DFT results

According to RPBE//rev-vdW-DF2, the reaction Ir(MeCp)(cod)* → Ir(cyclo[CCH2CH2CHCHCH2CH2CH])(MeCp)* + H* on Ir(211) precovered with 7.7 CO per nm² (1.82 nm² cell, cod: 1,5-cyclooctadiene) (remark: the reactant is unbound in this method, so this means little) has an activation barrier from the adsorbed reactant of 3.63 eV.
At the PBEsol with a finer k-mesh on r2SCAN+rVV10 geometries level, a short-circuited LaNiO3(001)/HfO2(001)/LaNiO3(001) capacitor with a polar Pca2_1 film and LaO-terminated electrodes (film thickness 8 cation planes, cubic perovskite LaNiO3 matched to the film, single-domain model with abrupt interfaces, polarization counted from cubic fluorite) (remark: the same calculation in r2SCAN+rVV10 missed its lab check; the electrode is strained by up to 6.6%; an electrode reconstructed; includes any change in the interface's bonding) shows a change in the electron barrier on polarization switching (pointing away from the electrode minus toward it) of 0.31 eV.